Computed values

formula; space group; system; theory; cell volume per atom [Å³ per atom]
Na2CaHfTe4; P2/m; +2% biaxial strain in the (010) plane; hybrid DFT (HSE06); 31.6